Task: estimate the vdW-DF2 result for HNEt2 adsorbed on bare NiSi(010), in the setting Pnma, whose b is the shortest axis (coverage 0.89 × 10¹⁴ cm⁻², molecular state) (remark: the thin slab distorts; the surface is metastable, as it has a lower form).
Answer: length of the shortest adsorbate-to-surface N-Si bond 2.08 Å